DFT results

a-SiO2 (4.1 OH/nm²), H2O adsorbed on a full inhibitor layer of butanoic acid (bound by nPrCOOH + OH* → C4H7O2* + H2O; 3.4 per nm²), lateral cell area: 1.45 nm²
functional: transition-state theory on ωB97M-V//r²SCAN+rVV10
remark: r2SCAN+rVV10 missed its lab check on layers' densities and losses; one patch of a glass that a learned potential made; the slab has a lower form
Arrhenius Ea for molecular desorption at 250 °C: 0.40 eV
common logarithm of k_des in s⁻¹ for the molecularly adsorbed species leaving intact at 150 °C: 11.3
common logarithm of k_des in s⁻¹ for the molecularly adsorbed species leaving intact at 250 °C: 12.2
common logarithm of k_des in s⁻¹ for the molecularly adsorbed species leaving intact at 350 °C: 12.8